Simulation summary

Formula, Space group, Case, Theory, Remark, Surface formation energy [J/m^2]
PtSn2O6, P42/mnm, (210) face, r²SCAN+rVV10, may be polar, 1.98
Sc2Re3Si, P63/mmc, (0001) face, r2SCAN meta-GGA, -, 2.05
NaAlSe2, I-42d, (101) face, r2SCAN meta-GGA, -, 0.46
ZnBeTe2, Pna21, (110) surface, r²SCAN+rVV10, -, 0.47
NiGaSn, Cmce, "(311) face, without spin polarization", r2SCAN meta-GGA, -, 0.81
Bi2B3Br3, I4/mcm, (310) face, r²SCAN+rVV10, perhaps lowered by a distortion, 0.18
calcium metaborate, I-4, (100) face, r2SCAN meta-GGA, may be polar, 3.17
palladium monoselenide, P42/m, (211) face, r2SCAN meta-GGA, -, 0.81
Tl2WO4, P-3m1, (11-22) surface, r2SCAN meta-GGA, perhaps lowered by a distortion, 0.18
V16Cd8C11, P2/m, (001) face, r2SCAN meta-GGA, -, 0.66
Ag16AuTa15O48, R-3, (01-12) face, r2SCAN meta-GGA, may be polar, 1.07
BaCuGa, C2/m, (001) face, r2SCAN meta-GGA, -, 0.50